MoTaTi2C3 in P-1, #2; hybrid DFT (HSE06); formation energy from the elements: -0.74 eV atom⁻¹
ScRh3C in Pm-3m, neutral O interstitial, 35-atom cell; DFT (r2SCAN); maximum atomic displacement in the host lattice: 0.341 angstrom
FeMnBaAs2 in I-4m2, #119, neutral As vacancy, 25-atom simulation cell; DFT (PBEsol) (remark: doubtful); density of electronic states g(E) within roughly 0.4 eV on either side of the Fermi level: 0.755 states/eV per atom; electron spin polarization in an energy window around E_F: 2.28 %; net spin magnetisation per cell: 9.481 μ_B; highest spin magnetic moment among all atomic sites: 3.064 μ_B
Zn2CdSSe2 in Cm, #8; hybrid DFT (HSE06); cell parameter a: 13.50 angstrom; unit-cell edge length b: 4.045 angstrom; c-axis lattice parameter: 5.767 angstrom; ρ_calc: 5.041 g/cc; ⟨d_NN⟩: 2.429 angstrom; mean interatomic distance between cadmium and its 4 nearest neighbouring atoms: 2.615 angstrom
CaScCu2Ge2 in P-3m1, (11-20) surface, 6.3 Å film; DFT (LDA); electron work function: 4.21 eV
Ni2Pd3Fe3Mn2 (1 1 0) in P4mm, #99, 5.7 Å thick film; HSEsol (remark: not the ground state); electron work function: 4.42 eV
Al3In2P4Sb in R3m, #160; DFT (r2SCAN) (remark: doubtful); electron effective mass m*: 0.36 mₑ
Sn8PdNi in C222, #21; DFT (PBEsol); average volume per atom: 22.9 Å3/atom
Ca2Ag4ZnAl3 in P-4m2, neutral Ag vacancy (site 3 of 3), 30-atom cell, from the pure elements; DFT (PBEsol); defect formation enthalpy ΔH_f: 1.01 eV
BeAg2SnS4 in I-42m, (100) surface, 13.1 Å film; PET-OMat-S (machine-learned potential); γ_surf: 0.63 J/m²
WVO4 in I41md, #109; DFT (PBEsol); computed band gap: 0.00 eV
AlAg3 in C2/c, #15; r2SCAN+D3(BJ); computed band gap: 0.00 eV